First-principles data

When a 3-atom Ru cluster on the β-Si₃N₄(101̄0) surface with NH₂ and NH groups at 4.5 and 4.5 per nm², respectively (most favorable stacked or standing-up configuration) is calculated with r2SCAN+rVV10, the shortest Ru-Ru distance within the cluster is 2.27 Å, the shortest distance to a surface N atom is 2.23 Å, the net Bader charge on the cluster is -0.07 e, the net Hirshfeld spin moment on the cluster is 5.8 μB and the adhesion energy against the free cluster frozen in this shape (positive if bound) is 2.83 eV.
We ran DFT-PBEsol on a 4-atom Ru cluster on θ-TaN(0001), with a full layer of NH in the places of the next N (lowest heaped or upright form) (remark: an idealized termination) and found that its shortest Ru-Ru distance within the cluster is 2.22 Å, its shortest distance to a surface N atom is 2.01 Å, its net Bader charge on the cluster is 0.65 e, its net Hirshfeld spin moment on the cluster is 3.6 μB and its adhesion energy against the free cluster frozen in this shape (positive if bound) is 4.23 eV.